DFT results

Q: What does DFT (r2SCAN) give for SiO2 (space group I-4)?
A: The hydrostatic piezoelectric coefficient is 0.0 pC/N, the largest piezoelectric shear coefficient is 4.5 pC/N and the largest coupling of a shear thickness vibration is 1.1 %.